Formula & Symmetry & System & Functional & Remark & Result & expt. \\
\hline
BaNi2P2 & No. 139 & at a pressure of 4.5 GPa & PBEsol & - & density of states within about 0.2 eV of the Fermi level 0.726 states/eV per atom & - \\
Cs3AgBr4 & No. 221 & - & PBEsol & - & formation energy -1.35 eV/atom & - \\
BaSrCdAs2 & Cmc21 & -3% biaxial strain in the (001) plane & HSE06 & - & longest distance from Sr to its first shell of neighbours 3.621 Å; strain normal to the (001) plane 3.170 % & - \\
β1-Cu3Al & Fm-3m & - & PET-OMAD-S (machine-learned potential) & - & shear modulus (Hill average) 36.39 GPa; Young's modulus (Hill average) 100.0 GPa; elastic constant C11 137.2 GPa; elastic constant C12 130.9 GPa; elastic constant C44 106.6 GPa; Poisson's ratio (Hill average) 0.375 & Cu3Al (bcc, Im-3m): Young's modulus = 81.4 GPa (polycrystal, 873 K) \\
CsRbH4P2 & No. 6 & - & LDA & - & volume 22.0 Å³/atom & - \\
zeta′-Au5Sn & - & at a pressure of 20 GPa & PBEsol & - & calculated band gap 0.00 eV & Au5Sn (R32) at ambient pressure: band gap = 0 eV (a metal, no gap) \\
Y6NiPdAg4 & No. 12 & - & r2SCAN & - & formation energy -0.42 eV/atom & - \\
VFeO3 & No. 146 & - & SevenNet-0 (machine-learned potential) & - & volume 10.6 Å³/atom & - \\
Zr2Ir & No. 140 & +3% [100]/[001] shear strain & r2SCAN & without LO-TO splitting & highest zone-center phonon 203 cm-1 & - \\
CaZn3Ge & No. 107 & - & PBEsol & - & resistivity times mean free path, ρλ (mean over directions) 14.22 10⁻¹⁶ Ω m²; resistivity times mean free path, ρλ (in the basal plane) 15.66 10⁻¹⁶ Ω m²; resistivity times mean free path, ρλ (along c) 12.02 10⁻¹⁶ Ω m²; Poisson's ratio (Hill average) 0.252; longitudinal speed of sound in a polycrystal 4.686 km/s; transverse speed of sound in a polycrystal 2.699 km/s & - \\
BaMgPdCd & No. 8 & - & HSE06 & - & volume 28.9 Å³/atom & - \\
Ba4As2HBr & No. 166 & - & PBEsol & doubtful & static dielectric constant 19.4 & - \\
NbRuIrMo & No. 47 & - & vdW-DF3-opt2 & - & density of states within about 0.2 eV of the Fermi level 1.020 states/eV per atom; mean Fermi velocity 5.331 10⁵ m/s & - \\
Sc3GaN4 & No. 47 & - & MN15-L & - & calculated band gap 1.07 eV & - \\
YScPdZn & Amm2 & - & optB88-vdW & doubtful: it includes the strain energy of another functional's geometry & formation energy -0.62 eV/atom & - \\
Au4H4SeS3 & Cm & - & PET-OMat-S+D3(BJ) (machine-learned potential) & - & formation energy -0.11 eV/atom & - \\